HISS+SOC predicts that Pb3GeSe4 (space group Pm) (remark: doubtful: it includes the strain energy of another functional's geometry) has a ΔH_mix relative to GeSe (R-3m) and PbSe (R-3m) of 19.30 meV per atom.
HISS+SOC gives monoclinic PbGeSe2 (space group Cm, monoclinic) (remark: doubtful: it includes the strain energy of another functional's geometry) a ΔH_mix relative to GeSe (R-3m) and PbSe (R-3m) of 41.68 meV per atom.